Simulation summary

scalar-relativistic LDA predicts that the argon–cobalt neutral-atom pair in isolation (lowest electronic state found, classical scattering by the repulsive part of the potential, by centre-of-mass energy) (remark: not checked against measurements) has a momentum-transfer cross section (at 100 eV) of 2.98 Å², a momentum-transfer cross section (at 300 eV) of 1.78 Å², a momentum-transfer cross section (at 1000 eV) of 0.953 Å² and a momentum-transfer cross section (at 3000 eV) of 0.454 Å².
scalar-relativistic MP2 predicts that the molybdenum–cesium neutral-atom pair in isolation (lowest electronic state found, classical scattering by the repulsive part of the potential, by centre-of-mass energy) (remark: not checked against measurements; less sure, as one determinant describes the pair poorly) has a momentum-transfer cross section (at 100 eV) of 5.66 Å², a momentum-transfer cross section (at 300 eV) of 3.60 Å², a momentum-transfer cross section (at 1000 eV) of 1.97 Å² and a momentum-transfer cross section (at 3000 eV) of 1.06 Å².
scalar-relativistic MP2 predicts that the phosphorus–antimony neutral-atom pair in isolation (lowest electronic state found, classical scattering by the repulsive part of the potential, by centre-of-mass energy) (remark: not checked against measurements; less sure, as one determinant describes the pair poorly; the basis may hold a barely bound electron too tightly) has a momentum-transfer cross section (at 3000 eV) of 0.616 Å².
scalar-relativistic MP2 predicts that an isolated pair of neutral Ru and Pb atoms (lowest electronic state found, classical scattering by the repulsive part of the potential, by centre-of-mass energy) (remark: not checked against measurements; less sure, as one determinant describes the pair poorly; far from CCSD(T), as second order isn't enough) has a momentum-transfer cross section (at 100 eV) of 5.63 Å², a momentum-transfer cross section (at 300 eV) of 3.70 Å², a momentum-transfer cross section (at 1000 eV) of 2.12 Å² and a momentum-transfer cross section (at 3000 eV) of 1.19 Å².
scalar-relativistic ωB97M-V gives the oxygen–lanthanum neutral-atom pair in isolation (lowest electronic state found, classical scattering by the repulsive part of the potential, by centre-of-mass energy) (remark: not checked against measurements) a momentum-transfer cross section (at 100 eV) of 2.98 Å², a momentum-transfer cross section (at 300 eV) of 1.90 Å² and a momentum-transfer cross section (at 1000 eV) of 0.932 Å².
scalar-relativistic MP2 predicts that the titanium–xenon neutral-atom pair in isolation (lowest electronic state found, classical scattering by the repulsive part of the potential, by centre-of-mass energy) (remark: not checked against measurements; less sure, as one determinant describes the pair poorly) has a momentum-transfer cross section (at 100 eV) of 4.96 Å², a momentum-transfer cross section (at 300 eV) of 2.97 Å², a momentum-transfer cross section (at 1000 eV) of 1.50 Å² and a momentum-transfer cross section (at 3000 eV) of 0.764 Å².
scalar-relativistic PBE0 gives the fluorine–hafnium neutral-atom pair in isolation (lowest electronic state found, classical scattering by the repulsive part of the potential, by centre-of-mass energy) (remark: not checked against measurements) a momentum-transfer cross section (at 100 eV) of 2.89 Å², a momentum-transfer cross section (at 300 eV) of 1.79 Å², a momentum-transfer cross section (at 1000 eV) of 0.956 Å² and a momentum-transfer cross section (at 3000 eV) of 0.472 Å².
scalar-relativistic ωB97M-V predicts that the lithium–beryllium neutral-atom pair in isolation (lowest electronic state found, classical scattering by the repulsive part of the potential, by centre-of-mass energy) (remark: not checked against measurements) has a momentum-transfer cross section (at 100 eV) of 0.693 Å², a momentum-transfer cross section (at 300 eV) of 0.269 Å² and a momentum-transfer cross section (at 1000 eV) of 0.0690 Å².
scalar-relativistic CCSD(T) predicts that the nitrogen–cobalt neutral-atom pair in isolation (lowest electronic state found, classical scattering by the repulsive part of the potential, by centre-of-mass energy) (remark: not checked against measurements) has a momentum-transfer cross section (at 100 eV) of 1.83 Å² and a momentum-transfer cross section (at 300 eV) of 1.10 Å².
scalar-relativistic CCSD(T) predicts that the gallium–molybdenum neutral-atom pair in isolation (lowest electronic state found, classical scattering by the repulsive part of the potential, by centre-of-mass energy) (remark: not checked against measurements) has a momentum-transfer cross section (at 100 eV) of 4.27 Å², a momentum-transfer cross section (at 300 eV) of 2.64 Å² and a momentum-transfer cross section (at 1000 eV) of 1.43 Å².
scalar-relativistic Hartree-Fock predicts that an isolated pair of neutral Ge and Tl atoms (lowest electronic state found, classical scattering by the repulsive part of the potential, by centre-of-mass energy) (remark: not checked against measurements) has a momentum-transfer cross section (at 100 eV) of 4.93 Å², a momentum-transfer cross section (at 300 eV) of 3.21 Å², a momentum-transfer cross section (at 1000 eV) of 1.82 Å² and a momentum-transfer cross section (at 3000 eV) of 0.999 Å².
scalar-relativistic CCSD(T) predicts that an isolated pair of neutral Ca and Kr atoms (lowest electronic state found, classical scattering by the repulsive part of the potential, by centre-of-mass energy) (remark: not checked against measurements; less sure, as one determinant describes the pair poorly) has a momentum-transfer cross section (at 100 eV) of 4.53 Å², a momentum-transfer cross section (at 300 eV) of 2.56 Å² and a momentum-transfer cross section (at 1000 eV) of 1.22 Å².